Computed values

When V7Ir in I4/mmm is calculated with r2SCAN, the average QTAIM charge of V is 0.33 e and the average QTAIM charge of Ir is -2.29 e.

When V4Cr3Rh in No. 123 is calculated with r2SCAN, the product of resistivity and electron mean free path along the least favourable axis is 16.7 ×10⁻¹⁶ Ω m² and the degree of spin polarization of the current is -35 %.

When VAlB4 in Immm is calculated with r2SCAN, the shear modulus G is 189 GPa, the Young's modulus is 441 GPa, the Poisson's ratio is 0.17, the density is 4.12 g/cc, the bulk modulus −V(∂P/∂V) is 212 GPa and the elastic anisotropy index Aᵁ is 0.48.

When indium antimonate in No. 14 is calculated with r2SCAN, the elastic constant C44 is 80.7 GPa, the elastic constant C55 is 60.1 GPa, the elastic constant C66 is 69.8 GPa, the elastic constant C15 is 9.9 GPa, the elastic constant C25 is 23.6 GPa and the elastic constant C35 is -11.2 GPa.